{"formula": "AuIrBa2C", "sg": "P4/mmm, No. 123", "xc": "DFT-r2SCAN", "first-neighbor distance r(Ir–C) [Å]": 1.93, "first-neighbor distance r(Ba–C) [Å]": 2.92, "first-neighbor distance r(Ba–Au) [Å]": 3.50}
{"formula": "RhPdNiS4", "sg": "Imma, No. 74", "xc": "DFT-r2SCAN", "first-neighbor distance r(Ni–S) [Å]": 2.28, "first-neighbor distance r(Pd–S) [Å]": 2.33, "first-neighbor distance r(Rh–S) [Å]": 2.35}
{"formula": "SnGa2LiBr5", "sg": "Cmc2_1, No. 36", "xc": "r²SCAN+rVV10", "first-neighbor distance r(Li–Br) [Å]": 2.49, "first-neighbor distance r(Sn–Br) [Å]": 2.75, "first-neighbor distance r(Ga–Br) [Å]": 2.87}
{"formula": "ZnV3", "sg": "Cmmm, No. 65", "xc": "DFT-r2SCAN", "V–V nearest-neighbor distance [Å]": 2.53, "Zn–Zn nearest-neighbor distance [Å]": 2.53}
{"formula": "Ba2GeN2", "sg": "Cmce, No. 64", "xc": "DFT-r2SCAN", "first-neighbor distance r(Ge–N) [Å]": 1.85, "first-neighbor distance r(Ba–N) [Å]": 2.71}
{"formula": "HfFr4Se4", "sg": "I-42m, No. 121", "xc": "r²SCAN+rVV10", "first-neighbor distance r(Hf–Se) [Å]": 2.51, "first-neighbor distance r(Fr–Se) [Å]": 3.70}
{"formula": "Cs3Pb2P7O21", "sg": "P-1", "xc": "DFT-r2SCAN", "first-neighbor distance r(P–O) [Å]": 1.48, "first-neighbor distance r(Pb–O) [Å]": 2.48, "first-neighbor distance r(Cs–O) [Å]": 3.00}
{"formula": "NiGdSb2", "sg": "P4/nmm, No. 129", "xc": "DFT-r2SCAN", "first-neighbor distance r(Ni–Sb) [Å]": 2.53, "Sb–Sb nearest-neighbor distance [Å]": 3.07, "first-neighbor distance r(Gd–Ni) [Å]": 3.16}
{"formula": "Mg3BaSi2", "sg": "C2/m, No. 12", "xc": "DFT-r2SCAN", "first-neighbor distance r(Mg–Si) [Å]": 2.67, "first-neighbor distance r(Ba–Si) [Å]": 3.42}
{"formula": "ScNb2C3", "sg": "Pnma", "xc": "DFT-r2SCAN", "first-neighbor distance r(Nb–C) [Å]": 2.21, "first-neighbor distance r(Sc–C) [Å]": 2.26}
{"formula": "U2CsO4F5", "sg": "Cmcm, No. 63", "xc": "DFT-r2SCAN", "first-neighbor distance r(U–O) [Å]": 1.77, "first-neighbor distance r(U–F) [Å]": 2.28, "first-neighbor distance r(Cs–F) [Å]": 3.17}
{"formula": "K4Ru(NO2)6 (potassium hexanitroruthenate(II))", "sg": "R-3, No. 148", "xc": "DFT-r2SCAN", "first-neighbor distance r(N–O) [Å]": 1.25, "first-neighbor distance r(Ru–N) [Å]": 2.05, "first-neighbor distance r(K–O) [Å]": 2.81}
{"formula": "GaPdAgO4", "sg": "Imma, No. 74", "xc": "DFT-r2SCAN", "first-neighbor distance r(Ga–O) [Å]": 1.99, "first-neighbor distance r(Pd–O) [Å]": 2.04, "first-neighbor distance r(Ag–O) [Å]": 2.18}
{"formula": "PaIn3Y2Te6", "sg": "C2/m, No. 12", "xc": "r²SCAN+rVV10", "first-neighbor distance r(Y–Te) [Å]": 3.09, "first-neighbor distance r(Pa–Te) [Å]": 3.13, "first-neighbor distance r(In–Te) [Å]": 3.35}
{"formula": "Al2Cu4VSc", "sg": "P4/mmm, No. 123", "xc": "DFT-r2SCAN", "first-neighbor distance r(Cu–Al) [Å]": 2.58, "first-neighbor distance r(V–Cu) [Å]": 2.58, "first-neighbor distance r(Sc–Cu) [Å]": 2.65}
{"formula": "Pd8MgCa3", "sg": "R3m, No. 160", "xc": "DFT-r2SCAN", "Pd–Pd nearest-neighbor distance [Å]": 2.66, "first-neighbor distance r(Ca–Pd) [Å]": 3.07, "first-neighbor distance r(Mg–Pd) [Å]": 3.07}